Calculated properties

[r2SCAN+rVV10] rhombohedral FrK2Ag3P2 (R-3m, no. 166): in-plane (ab) hole effective mass = 0.47 mₑ, mh* (∥ c) = 1.1 mₑ